Computed values

orthorhombic Sn₂Al₂Ca₃ (Immm) | r2SCAN meta-GGA | reflectivity (450 nm): 47 % | reflectivity (550 nm): 48 % | reflectivity (633 nm): 47 % | reflectivity (650 nm): 46 %
Pt2VGe (Pmma) | r2SCAN meta-GGA | Fermi-level density of states g(EF) in the presence of SOC: 0.54 per eV per atom